First-principles data

[PBE] B2 MnNi (space group Pm-3m) (remark: not the ground state): length of lattice vector a = 2.898 angstrom, volumetric mass density = 7.754 g/cm³, mean nearest-neighbor separation = 2.510 angstrom; vs experiment: a = 2.97 Å (β, cubic, powder, precipitate isolated from aged Fe-Ni-Mn martensite, X-ray diffraction)
[PBE] CHf5O4 (space group R-3m): atomic volume = 12 Å^3/atom
[PBE] AlAs2Ga3P2 (space group R3m): mh* (harmonic average over directions) = 0.161 mₑ
[HSE06@PBE] AlB7N8 (space group Cmm2), -0.5% uniaxial strain along [100]: theoretical energy gap = 5.4 eV
[PBE] CoIr2Ni5Si8 (space group Pm), under biaxial strain of +4.5% in the (001) plane: atomic volume = 13 Å^3/atom
[rev-vdW-DF2] SnTe4W (space group P-6m2): atomic volume = 28 Å^3/atom
[PBEsol] K2O5Si2 (space group I41/a): length of lattice vector a = 12.38 angstrom, lattice parameter c = 7.691 angstrom, volumetric mass density = 2.417 g/cm³, mean nearest-neighbor separation = 1.825 angstrom, minimum first-shell coordination distance d_min of K = 2.574 angstrom, maximum first-shell bond length around potassium = 2.611 angstrom; vs experiment: K2O5Si2 (phase not stated): density 2.456 g/cm³ (298 K)
[PET-OMat-S (machine-learned potential)] AlCu2Ni (space group R-3m) (remark: without LO-TO splitting): maximum zone-center phonon frequency (no LO-TO splitting) = 333 cm⁻¹
[vdW-DF] AgCuIn (space group Imm2), under an applied pressure of 3 GPa: density of states within about 0.2 eV of the Fermi energy = 0.268 states/eV per atom, mean magnitude of the group velocity on the Fermi surface = 11.76 10⁵ m/s
[PBE] BiO6Ru2Ti (space group R3): atomic volume = 12 Å^3/atom
[PBEsol] Co6PtNi (space group P4/mmm): volumetric mass density = 11.31 g/cm³, mean nearest-neighbor separation = 2.466 angstrom, length of lattice vector a = 3.558 angstrom, lattice parameter c = 7.041 angstrom, average distance from the Co site to the atoms in its nearest-neighbour shell = 2.581 angstrom
[r2SCAN] K6NiO4 (space group P63mc): largest local spin magnetic moment μ_spin = 1.610 Bohr magnetons